First-principles data

When orthorhombic Al2VO5 (001) (No. 63) (14.3 Å film) is calculated with HSE06 hybrid DFT (remark: doubtful), the calculated bandgap is 1.78 eV.